{"formula": "gas-phase dissociation GaCl3(NHMe2) → GaCl2(NHMe2) + Cl", "xc": "ωB97M-V//ωB97X-D3(BJ)", "remark": "not checked against measurements", "bond dissociation energy at 0 K [eV]": 4.55}
{"formula": "N dangling bond (backed by two Si and one Al) with Se in place of the N near the interface of Si3N4 on the polar faces of Al0.25Ga0.75N", "case": "1.1 Å into the amorphous Si3N4 from interface 1, the metal face, (0001), of Al0.25Ga0.75N against Si3N4", "xc": "HSE06", "remark": "one site in one model; shallow levels aren't counted; a stable charge may be missing", "stable charge across the gap of Al0.25Ga0.75N [e]": 0.00}
{"formula": "pair of neutral Mn and Lu atoms in vacuum", "case": "spin-polarized (unrestricted), lowest state found", "xc": "scalar-relativistic Hartree-Fock", "remark": "unlike r2SCAN's", "net number of unpaired spins (1.8 Å apart)": 4}
{"formula": "methylated amorphous SiO2 (a model of SiOCH), with 2.8 Si-CH3 and 1.4 OH per nm²", "case": "H2 adsorbed on a full inhibitor layer of methanesulfonic acid (bound by MeSO3H + OH* → CH3SO3* + H2O; 0.7 per nm²), 1.45 nm² cell", "xc": "r2SCAN+rVV10", "remark": "one patch of a glass that a learned potential made; the slab may have a lower form", "change in the cell's dipole moment on adsorption (positive if its positive end points outward) [e Å]": -0.03, "zero-point correction to the adsorption energy [eV]": 0.04, "harmonic entropy of adsorption (250 °C, 1 bar) [J/(mol K)]": -57}
{"formula": "WOCl4(a) + SiH3(a) → WOCl3(a) + SiH3Cl(a) on a W(110) surface", "xc": "rev-vdW-DF2", "remark": "this method puts whole depositions too far uphill", "reaction energy (each species adsorbed separately) [eV]": -0.41}
{"formula": "pristine RuAl (110) facet", "case": "surface Ru atom (bonded to H, 6 Al and 4 Ru; 0.1 Å above the adsorbate-free surface's top heavy atom) beside intact adsorbed SiH3(NEt2), at a coverage of 1.00/nm²", "xc": "r2SCAN+rVV10", "remark": "at best metastable, as a reacted form is lower", "bond length Ru-H [Å]": 1.95, "shortest bond length Ru-Al [Å]": 2.57, "longest bond length Ru-Al [Å]": 2.61, "shortest bond length Ru-Ru [Å]": 2.99, "longest bond length Ru-Ru [Å]": 3.02}
{"formula": "gas-phase reaction Hf(OMe)3(SH) → Hf(OMe)3 + SH", "xc": "ωB97M-V//PBE0-D3(BJ)", "remark": "not checked against measurements", "bond dissociation enthalpy at 298 K [kJ/mol]": 401.2, "Gibbs energy of reaction at 298 K and 1 bar [kJ/mol]": 349, "Gibbs energy of reaction at 500 K and 1 bar [kJ/mol]": 311, "Gibbs energy of reaction at 700 K and 1 bar [kJ/mol]": 274}
{"formula": "the reaction TiF4* + AlI3* → AlFI3* + TiF3* on Al-terminated Al3Ti(110)", "xc": "rev-vdW-DF2", "remark": "this method missed its lab check; only an estimate, as no saddle converged; further bonds break past the saddle", "activation barrier from the separately adsorbed reactants [eV]": 2.41}